Q: What does DFT-LDA give for K2Li8TaNbO10 [P1]?
A: The hole mass (harmonic mean over directions) is 2.158 m_e and the energy of mixing from KLi4NbO5 and KLi4TaO5 in the P-1 structure is -0.075 meV/atom.

Task: estimate the DFT (PBE) result for a sheet of WMoTe4 [C2/m] (3 layers) (remark: doubtful).
Answer: hole mass (harmonic mean over directions) 1.327 m_e

Task: estimate the PBE+D3(BJ) result for a sheet of ordered SnS<sub>1.5</sub>Se<sub>0.5</sub> [C2/m] (layer number N = 1).
Answer: hole mass (harmonic mean over directions) 0.406 m_e

Task: estimate the DFT (PBE) result for ordered Ba<sub>0.5</sub>Sr<sub>0.5</sub>HfO<sub>3</sub> [Fm-3m] (remark: doubtful).
Answer: hole mass (harmonic mean over directions) 1.266 m_e